Calculated properties

With r²SCAN, we obtain for the (11-23) facet of LiCu₂Si₃P₃S₃ (P31m) (remark: may be polar) a surface energy of 0.79 J/m2.